With HSE06, we obtain for a sheet of CdMgCl₄ [C2/m] (thickness of 2 layers) a theoretical electronic band gap of 5.56 eV.
Calculations on the (100) surface of CuAl6 [C2/m] (8.9 Å film) with PBE yield a nearest-neighbor distance averaged over all atoms of 2.675 angstrom, an extent of the slab's atomic coordinates along the surface normal of 7.708 angstrom and a shortest nearest-neighbor distance of 2.626 angstrom.